DFT results

At the r2SCAN meta-GGA level, orthorhombic Nb2Ni3S8 [No. 55] shows an electric field gradient V_zz at Nb of -6.89 ×10²¹ V/m², a quadrupole asymmetry parameter for niobium of 0.42, an absolute value of the nuclear quadrupole coupling constant of niobium of 53.3 MHz and a highest Nb NQR frequency of 8.75 MHz.
At the r²SCAN+rVV10 level, tetragonal BaAgTeCl [No. 129] shows an electric field gradient V_zz at Ag of 0.90 ×10²¹ V/m², a quadrupole asymmetry parameter for silver of 0.00, an electric field gradient V_zz at Ba of 0.43 ×10²¹ V/m², a quadrupole asymmetry parameter for barium of 0.00, an absolute value of the nuclear quadrupole coupling constant of barium of 2.44 MHz and a highest Ba NQR frequency of 1.22 MHz.